DFT results

formula, space group, case, theory, remark, result
AlFeLa2O6, "R-3, no. 148", "(11-20) surface, 11.1-Å-thick slab", r2SCAN, not the ground state, conduction band minimum below the vacuum level 4.1 eV
Bi2Sb2S3Te3, "Cm, no. 8", "neutral Bi monovacancy (VBi) (next to 6 S), 30-atom simulation cell, with respect to the elemental phases", rev-vdW-DF2, -, energy of formation 2.6 eV
GaAu, "Pnma, no. 62", "(0 0 1) surface, 9.5-Å-thick slab", PET-OMAD-S (machine-learned potential), -, specific surface energy 1.0 J/m^2
In4Au, "Ccce, no. 68", -, PBE, -, ΔH_f -0.1 eV atom⁻¹
W3Nb, "Cmmm, no. 65", "(0 1 0) surface, 9.0-Å-thick slab", r2SCAN, -, "near-Fermi-level density of states (DOS, window half-width ≈ 0.2 eV) 0.677 states/eV per atom"
Al6PAs2Sb3, "P3m1, no. 156", "neutral Sb monovacancy (VSb) (site 2 of 3), 48-site supercell", LDA, "doubtful: the moment doesn't fit the electron count, so bands are partly filled on this k-mesh", theoretical ε(lowest unoccupied) − ε(highest occupied) 0.000 eV
Sc2InN3, Immm, "neutral O interstitial, under +2.4% of biaxial strain in the (001) plane ({110} on the underlying cubic axes), 30-atom cell, from the pure elements", MACE-MPA-0 (machine-learned potential), -, energy of formation 0.5 eV
tetragonal thallium indium telluride, -, "(1 0 0) surface, 12.6-Å-thick slab", PBEsol, -, theoretical lowest direct bandgap 0.731 eV
AlGaNAs, "P3m1, no. 156", "neutral As monovacancy (VAs) (next to 3 Al and 1 Ga), 32-site supercell", PBEsol, -, "near-Fermi-level density of states (DOS, window half-width ≈ 0.4 eV) 0.163 states/eV per atom"
ZnSb2O4, P42/mbc, "Al substituting for Zn, 1 in 4", HSE06, -, theoretical widest gap in the density of states around E_F 2.855 eV; theoretical ε(lowest unoccupied) − ε(highest occupied) 0.000 eV
ordered Cu2Sb0.25As0.75, "Amm2, no. 38", "substitutional P impurity at the As site (PAs) (site 1 of 2), 1 out of 6", LDA, -, "near-Fermi-level density of states (DOS, window half-width ≈ 0.4 eV) 0.314 states/eV per atom"
ordered MnSb0.5As0.5, "P-6m2, no. 187", -, r2SCAN, -, net magnetic moment μ 1.7 Bohr magnetons per atom